{"compound": "β-Si3N4", "space_group": "P6_3/m, #176", "system": "H-Ge pair (H_i–Ge_Si), charge +1, C1 symmetry, local vibrational mode: the 2nd highest of 4, a bend or wag of H across its bond to N", "method": "PBEsol at r2SCAN's lattice", "harmonic wavenumber [cm-1]": 1355}
{"compound": "ZnMe2 adsorbed on bare Cu(111)", "system": "coverage 1.14 per nm², reacted: split into ZnCH3 (on Cu) and CH3 (on Cu), 1 Zn-C bond opened", "method": "r2SCAN+rVV10", "nonlocal dispersion term of the adsorption energy [eV]": -0.38}
{"compound": "Ga3≡As• dangling bond near the HfO2/GaAs(110) interface", "system": "1.3 Å into the GaAs from interface 1, the upper (110) face of GaAs against HfO2, total charge 0, reaction: As• + H2 → As-H + H", "method": "RPBE", "remark": "one path at one site in one model; the released atom ends up bonded, not free; an end point may not be fully relaxed; no saddle lies above both ends; not checked against measurements", "reverse barrier [eV]": 0.00}
{"compound": "reaction Ru(C6H6)(chd)* → Ru(cyclo[CCHCHCHCHCH])(chd)* + H* on Ru(10-11)", "system": "chd: 1,3-cyclohexadiene", "method": "RPBE//rev-vdW-DF2", "activation barrier from the adsorbed reactant [eV]": 0.90, "energy of the transition state relative to the gas-phase reactant [eV]": 0.76}
{"compound": "an O vacancy with added N near the interface of amorphous Al2O3 on amorphous InGa3Zn2O8", "system": "0.4 Å into the amorphous Al2O3 from interface 2", "method": "HSE06", "remark": "one site in one model; this method missed its lab check", "isotropic N-14 hyperfine coupling of the atom with the most spin (charge state 0) [MHz]": 21.1}
{"compound": "amorphous SiO2 surface bearing 4.1 OH groups per nm²", "system": "reaction O-H* + HfCp2Cl2 → O-Hf(C5H5)Cl2* + CpH (HfCp2Cl2 = dichlorobis(cyclopentadienyl)hafnium), supercell area of 1.45 nm²", "method": "HSE06-D3(BJ)//r2SCAN+rVV10", "remark": "r2SCAN+rVV10 missed its lab check on barriers; a higher saddle may lie on the way; one patch of a glass that a learned potential made; the adsorbed and transition states count from slightly different forms of the surface; the slab has a lower form", "activation barrier (from the adsorbed state) [eV]": 1.63}
{"compound": "a free-standing (100) film of 6 cation layers cut from monoclinic (P21/c) HfO2", "system": "with 2 × (O replaced by 2 F) on each face per 27 Å² cell", "method": "HSE06 on r2SCAN+rVV10 geometries", "remark": "not checked against measurements; the k-mesh can miss a band edge", "electron affinity (from the bulk band edge, mean of both faces) [eV]": 2.63}
{"compound": "InGaZnO4 (amorphous)", "system": "O atom (bonded to 2 In, 1 Ga and 1 Zn; 2.55 Å from the defect) at interstitial H (charge +1; as a hydroxyl; nearest metals Zn at 2.2 Å, In at 2.6 Å, Ga at 2.7 Å, In at 2.8 Å and Ga at 2.9 Å)", "method": "r²SCAN", "remark": "not checked against measurements; a learned potential made the glass; without the cell's charged background, about 0.2 eV higher per unit of positive charge; with the core hole its sign may differ", "initial-state O 1s binding-energy shift (relative to its element's mean in the defect-free film) [eV]": 0.17, "initial-state O 1s binding-energy shift (relative to the same atom without the defect) [eV]": -0.20}
{"compound": "hafnium zirconium oxide (HfZrO4)", "space_group": "Pc, #7", "system": "H-W pair (H_i–W_Hf), ordered phase of the alloy, minimum-energy defect configuration at each q", "method": "HSE06", "remark": "not checked against measurements", "transition level above valence band (0/-1) [eV]": 4.16, "pressure coefficient of the transition level's height above the valence band (0/-1) [meV/GPa]": 32, "pressure coefficient of the transition level's depth below the conduction band (0/-1) [meV/GPa]": -22}
{"compound": "single Mo adatom on Pd_1ML/Mo(110) (pseudomorphic)", "method": "PBEsol", "remark": "the same calculation in r2SCAN+rVV10 missed its lab check on metal adatoms; functionals disagree on its spin; the added element's arrangement is assumed", "adsorption energy from the free atom (negative if bound) [eV]": -3.535}
{"compound": "reaction Co(iPr-dad)2(g) + Si2H6(g) → CoSi2(s) + 8/3 CH3CCH(g) + 2 CH3CN(g) + C2H4(g) + 2 HCN(g) + 23/3 H2(g)", "system": "iPr-dad: 1,4-diisopropyl-1,4-diazabutadiene", "method": "RPBE//rev-vdW-DF2", "remark": "this method missed its lab check, putting depositions too far uphill", "electronic reaction energy [eV]": 8.06, "reaction free energy with each gas at 1 bar (200 °C) [eV]": -3.01, "reaction free energy with each gas at 1 bar (300 °C) [eV]": -4.95, "reaction free energy with each gas at 1 bar (400 °C) [eV]": -6.89}
{"compound": "monoclinic ZrO2", "system": "Ti-for-Zr substitution, charge +1, spin 1/2, about C1 symmetry, nucleus: Zr with 7 O at 2.04 to 2.26 Å, 2.26 Å from the atom with the most spin", "method": "PBEsol on HSE06 geometries", "remark": "not checked against measurements; a lower, rearranged state exists", "quadrupole coupling eQVzz/h of ⁹¹Zr [MHz]": -32.4}